Computed values

1. amorphous In-Ga-Zn-O (In:Ga:Zn = 1:4:1), O atom (bonded to 2 In and 1 Ga; 3.68 Å from the defect) at an O vacancy (charge 0; the missing O was bonded to 3 Ga; nearest metals Ga at 1.4 Å, Ga at 1.7 Å, Ga at 2.0 Å, Ga at 3.3 Å and Ga at 3.7 Å): LAK on r2SCAN geometries (remark: such values missed their lab check; a learned potential made the glass; includes a lasting rearrangement of the glass; the sign means little, as η is near 1) quadrupole coupling C_Q of ¹⁷O 3.00 MHz
2. bare AlN(10-10), C atom (bonded to H and 2 C, and to Al of the surface; C-C 1.41 to 1.48 Å, C-surface Al 2.14 Å) of adsorbed Pt(MeCp)Me3 (with a ligand detached from its metal), coverage 1.08 per nm²: r2SCAN+rVV10 (remark: partly dissociated, with a bond stretched by over 18%) bond length C-H 1.09 Å, height above the adsorbate-free surface's top heavy atom 1.9 Å
3. N_O with added H near the a-Al₂O₃/a-In₃GaZn₂O₈ interface, 2.4 Å deep in a-In₃GaZn₂O₈, measured from interface 1: TASK (remark: one site in one model; a metastable level in HSE06; the glass itself may hold the carrier; includes a wider rearrangement of the stack; the same calculation in HSE06 missed its lab check) transition level above valence band of amorphous In3GaZn2O8 (+3/+2) 1.25 eV
4. gas-phase ion-pair formation e⁻ + ZrCpF2 → ZrCpF⁺ + F⁻ + e⁻: CCSD(T)//ωB97X-D3(BJ) (remark: not checked against measurements) thermochemical threshold energy at 0 K 9.53 eV
5. a-SiO₂ with F coverage of 4.1 nm⁻², C atom (bonded to 3 H and C; one of 4 alike) of intact adsorbed Hf(NEtMe)4, surface coverage 0.69 nm⁻²: r2SCAN on r2SCAN+rVV10 geometries (remark: one small patch, and a learned potential made the glass; the surface is metastable, as it has a lower form) Bader charge of C (ground state) -0.03 e, Bader charge of C (with the core hole, counting its charge) -1.07 e, adsorbate's gain of Bader electrons with the core hole (which overstates the charge transfer) 0.07, range of the initial-state C 1s shifts over the like atoms (highest less lowest) 0.47 eV
6. bare Mo(100) slab, recoil ejection of Mo from the surface, Mo recoil of 8.699 eV, one trajectory, polar 25° from the outward normal, azimuth random among open directions, the Mo being the highest atom with 9 bonds to surface Mo atoms, 0.79 nm² cell, 0 K: r2SCAN molecular dynamics gain in potential energy (at 148.22 fs) 5.62 eV, gain in potential energy (at 186.66 fs) 5.91 eV, gain in potential energy (at 235.38 fs) 6.04 eV
7. MgZn₃Se₄ [P4̄3m], Re_{Zn} center, atomically ordered alloy: r²SCAN (remark: this charge state isn't settled) distance from the Re atom to its nearest neighbour, Se (charge +1) 2.44 Å, displacement of the Re atom from the lattice site (charge +1) 0.01 Å
8. reaction Ni(tmeda)(C2H5)Cl* → Ni(tmeda)Cl* + C2H5* on Al-terminated Ni2Al3(10-11), tmeda: tetramethylethylenediamine: RPBE//rev-vdW-DF2 (remark: this method puts whole depositions too far uphill; a bond is so stretched that an adsorbate may be little more than its pieces; a pose with a barely broken bond is lower) reaction energy (each species adsorbed separately) -1.47 eV